DFT results

DFT (PBEsol) predicts that the band of the O-H stretch of weakly hydrogen-bonded OH bonded to Si (the higher in wavenumber of 2 such; 2 modes per cell) at the reacting site before the step O-SiMe3* + BCl3 → O-BCl2* + SiMe3Cl (earlier: SiMe3(NMe2) binds at O-H and loses NMe2 as HNMe2) on α-cristobalite SiO2(101) with 4.9 single silanols per nm² (1.6 nm² cell) (remark: such values missed their lab check in r2SCAN+rVV10) has a harmonic wavenumber (intensity-weighted mean) of 3575 cm-1.